First-principles data

Task: estimate the GGA-PBEsol result for WCo3Si5 (space group I-4m2).
Answer: average volume per atom 13.1 Å³/atom